Simulation summary

the transition state of the gas-phase protolysis ReF6 + CH3OH → Re(CH3O)F5 + HF, doublet path by ωB97X-D3(BJ) -> length of the breaking Re–F bond 2.20 angstrom, Re–F Mayer BO (bond being broken) 0.45, length of the breaking H–O bond 1.28 angstrom, H–O Mayer BO (bond being broken) 0.34, incipient Re–O bond distance 1.98 angstrom, forming-bond Re-O Mayer BO 0.84
gas-phase reaction of ReF6 with HN(CH3)2 to form Re(N(CH3)2)F5 by proton transfer and HF elimination by ωB97X-D3(BJ) -> first reactant's reacting Re–F bond length 1.82 angstrom, BO_Mayer(Re–F) of the reacting bond in reactant 1 1.07, Hirshfeld charge of Re in the first reactant 0.92 e, second reactant's reacting H–N bond length 1.01 angstrom, Mayer bond index for the H-N bond that reacts in the second reactant 0.98